{"compound": "trigonal MgCdZn4Te6", "space_group": "#156", "method": "r2SCAN+D3(BJ)", "electron band mass [m0]": 0.13}
{"compound": "orthorhombic SiTe2", "space_group": "#72", "method": "AFQMC", "cohesive energy E_c [eV/atom]": 3.231}
{"compound": "monoclinic CoCu2Ni", "space_group": "#12", "method": "MACE-MPA-0 (machine-learned potential)", "max. Γ phonon freq. (computed cell) [cm⁻¹]": 268.6, "energy relative to the composition-weighted average of CoNi3 and CoCu3 in their R-3m forms [meV/atom]": 20.63}
{"compound": "orthorhombic Li2TlCl3", "space_group": "#71", "method": "r2SCAN+SOC", "electron band mass [m0]": 0.66}
{"compound": "monoclinic AgAuNi10", "space_group": "#12", "method": "DFT (LDA)", "total magnetic moment per atom [μB/atom]": 0.44}
{"compound": "tetragonal Ag2ScSn", "space_group": "#123", "method": "DFT-PBEsol", "remark": "without LO-TO splitting", "highest Γ-point phonon frequency [cm⁻¹]": 226}
{"compound": "La2RuSe", "space_group": "R-3m", "method": "DFT (LDA)", "remark": "doubtful", "mean Fermi velocity ⟨v_F⟩ [10⁵ m/s]": 2.079}
{"compound": "monoclinic Sr2MgTeO6", "space_group": "#12", "system": "lattice parameters set to Sr2PdTeO6 values", "method": "hybrid DFT (HSE06)", "calculated smallest direct gap [eV]": 3.907}
{"compound": "tetragonal InAl3P2Sb2", "space_group": "#115", "method": "DFT (r2SCAN)", "theoretical density [g/cm3]": 3.993, "mean distance to the closest neighbouring atom [angstrom]": 2.528, "a [angstrom]": 4.193, "c [angstrom]": 11.86, "⟨d⟩ from the Al site to its 4 NNs [angstrom]": 2.569}
{"compound": "rhombohedral V3MoO6", "space_group": "#146", "method": "r2SCAN+D3(BJ)", "remark": "doubtful", "ΔH_f [eV/atom]": -2.43}
{"compound": "monoclinic CdZn3SSe3", "space_group": "#8", "method": "DFT (r2SCAN)", "average volume per atom [Å³ per atom]": 23.3}
{"compound": "HfTi2SiC4", "space_group": "P3m1", "method": "TM", "reciprocal of the direction-averaged inverse hole effective mass [m0]": 1.291}
{"compound": "Ca2SnF8", "space_group": "C2/m", "method": "r2SCAN+D3(BJ)-ATM", "ΔH_f [eV/atom]": -3.58}
{"compound": "tetragonal CaRuO4", "space_group": "#88", "method": "r2SCAN+rVV10", "maximum atom-resolved spin moment [μ_B]": 0.905}
{"compound": "cubic TaMo2", "space_group": "#227", "method": "PET-MAD-S 1.6 (machine-learned potential)", "Voigt–Reuss–Hill shear modulus [GPa]": 101.5, "Hill-averaged Young's modulus [GPa]": 263.8, "second-order elastic constant C11 [GPa]": 339.6, "second-order elastic constant C12 [GPa]": 159.2, "second-order elastic constant C44 [GPa]": 109.8, "Poisson's ratio (Voigt–Reuss–Hill average)": 0.299}
{"compound": "antiferrodistortive SrTiO3", "method": "DFT (r2SCAN)", "remark": "doubtful: two programs disagree under PBEsol", "lowest q = 0 optical phonon frequency ν_opt (minus sign if imaginary) [cm⁻¹]": -86.05}